Computed values

Zn3STe2 (space group No. 156) by PET-OMat-S (machine-learned potential) -> min. optical phonon freq. at Γ (imag. as negative) 37.18 cm-1, average lattice thermal conductivity at 300 K 5.062 W m⁻¹ K⁻¹, in-plane (⊥ c) lattice thermal conductivity at 300 K 4.936 W m⁻¹ K⁻¹, κph ∥ c at 300 K 5.315 W m⁻¹ K⁻¹, Tr(κL)/3 at 300 K with zero isotopic mass variance 5.162 W m⁻¹ K⁻¹
2Ha-tantalum diselenide, under +2.25% shear between [1-100] and [0001] by HSE06+D3(BJ) -> min. optical phonon freq. at Γ (imag. as negative) 21.52 cm-1
ReRhCoSi (space group No. 216), in the unit cell of MnRhCoSi by DFT-PBEsol -> min. optical phonon freq. at Γ (imag. as negative) -36.90 cm-1
Ba4Li3AgP4 (space group Imm2) by DFT (r2SCAN) -> min. optical phonon freq. at Γ (imag. as negative) 64.46 cm-1
Hg2Ag3 (space group No. 12) by DFT-PBEsol -> min. optical phonon freq. at Γ (imag. as negative) 64.41 cm-1
MgZn2SSe2 (space group No. 36) by DFT-PBEsol -> min. optical phonon freq. at Γ (imag. as negative) 55.38 cm-1, ⟨ε∞⟩ 5.963, directionally averaged long-wavelength refractive index 2.442
Rb2SrPb2Se4 (space group C2/m) by DFT (r2SCAN) -> min. optical phonon freq. at Γ (imag. as negative) 28.26 cm-1
MoCu2 (space group No. 139) by DFT-PBEsol -> min. optical phonon freq. at Γ (imag. as negative) 157.0 cm-1
C15 TaV2 (space group Fd-3m), +0.8% biaxial strain in the (111) plane by DFT-PBEsol -> min. optical phonon freq. at Γ (imag. as negative) 153.9 cm-1
SrAu2Zn (space group No. 166) by DFT-PBEsol -> min. optical phonon freq. at Γ (imag. as negative) 69.23 cm-1, 300 K lattice-scattering resistivity in the basal plane 8.683 μΩ cm, 300 K lattice-scattering resistivity along c 33.29 μΩ cm, total EPC strength λ 0.386, electron mean free path at 300 K 11.71 nm
RuAl7 (space group No. 2) by PET-OMAD-S (machine-learned potential) -> min. optical phonon freq. at Γ (imag. as negative) 106.4 cm-1
ordered MgSe0.5Te0.5 (space group No. 156) by DFT (r2SCAN) -> min. optical phonon freq. at Γ (imag. as negative) 51.09 cm-1, average lattice thermal conductivity at 300 K 12.65 W m⁻¹ K⁻¹, in-plane (⊥ c) lattice thermal conductivity at 300 K 13.43 W m⁻¹ K⁻¹, κph ∥ c at 300 K 11.08 W m⁻¹ K⁻¹, Tr(κL)/3 at 300 K with zero isotopic mass variance 13.40 W m⁻¹ K⁻¹
MgPtAgIn (space group No. 216) by hybrid DFT (HSE06) -> min. optical phonon freq. at Γ (imag. as negative) 80.68 cm-1
chalcopyrite cadmium silicon arsenide by DFT-PBEsol -> min. optical phonon freq. at Γ (imag. as negative) 44.87 cm-1
MnPt5 (space group No. 65), ε_biax = +1% in the (010) plane by DFT-PBEsol -> min. optical phonon freq. at Γ (imag. as negative) 99.47 cm-1
Ba2HgO2Br2 (space group No. 12), uniaxial [001] strain of +2.4% by DFT-PBEsol -> min. optical phonon freq. at Γ (imag. as negative) 59.10 cm-1, ⟨ε∞⟩ 3.995, directionally averaged long-wavelength refractive index 1.999